When P-4m2 AlGaAs2(100) [zincblende (110)] on P-4m2 InGaP2(112) [zincblende (110)], fit 3 is calculated with r²SCAN+rVV10 with HSE06 band edges (remark: not checked against measurements), the valence offset (film less substrate) is 0.15 eV and the conduction offset (film less substrate) is 0.11 eV.

When tetragonal Mo$_{2}$N(001) with an orthorhombic Pd$_{2}$B(010) overlayer is calculated with r²SCAN+rVV10, the work of separation is 2.86 J/m², the shortest distance across is 2.17 Å and the contact potential is 0.86 eV.

When fcc Ni(100) with an orthorhombic AlGaN$_{2}$(010) overlayer is calculated with r²SCAN+rVV10 (remark: an idealized interface; this method failed its lab check), the inverse interface capacitance with relaxed ions is -1.1 m²/F and the added equivalent oxide thickness with relaxed ions is -0.4 Å.

When low-pressure Mg$_{3}$BN$_{3}$(10$\bar{1}$0) on t-HfO$_{2}$(100) is calculated with r²SCAN+rVV10 with HSE06 band edges, the valence offset (film less substrate) is 1.97 eV and the conduction offset (film less substrate) is -1.76 eV.

We ran r²SCAN+rVV10 on P63/mmc Os(0001) on R-3c Al2O3(0001) (remark: this method failed a lab check: work of separation) and found that its work of separation is 1.97 J/m².

We ran r²SCAN+rVV10 on rhombohedral La$_{2}$GeI$_{2}$(0001) with a hexagonal Pt$_{2}$B(0001) overlayer (remark: this method failed a lab check: work of separation) and found that its work of separation is 0.50 J/m².

When cubic FeCo(110) with an orthorhombic perovskite YScO$_{3}$(001) overlayer is calculated with r²SCAN+rVV10 (remark: this method missed its lab check), the electronic permittivity of the film along the normal is 4.44.

We ran HSE06 + SOC on the interface of CdTe$_{0.9375}$S$_{0.0625}$ with MgTe, (110) orientation, at the in-plane lattice constant of CdTe and found that its electron barrier from the first layer into the second is 1.088 eV, its hole barrier from the first layer into the second is 0.652 eV, its theoretical first layer's gap is 1.151 eV and its theoretical second layer's gap is 2.891 eV.

We ran r²SCAN with hybrid band edges on amorphous La0.6Hf0.4O1.7 on Si3Ge (remark: a learned potential made the glass; this method failed its lab check) and found that its electron barrier is 2.049 eV and its hole barrier is 2.704 eV.

When a trigonal Sc$_{2}$C(0001) contact on hexagonal perovskite Ba$_{5}$Ta$_{4}$O$_{15}$(0001) is calculated with r²SCAN+rVV10 with HSE06 band edges (remark: this method failed a lab check: a barrier's change between two metals on one substrate), the electron barrier is 0.50 eV and the hole barrier is 3.85 eV.

We ran r²SCAN+rVV10 with HSE06 band edges on cubic CdSe(100) on orthorhombic Sb$_{2}$Se$_{3}$(100) and found that its valence offset (film less substrate) is 0.26 eV and its conduction offset (film less substrate) is 0.31 eV.

When cubic CoAl$_{2}$O$_{4}$(110) with an orthorhombic YSi(001) overlayer is calculated with r²SCAN+rVV10 (remark: this method failed a lab check: work of separation), the work of separation is 1.53 J/m².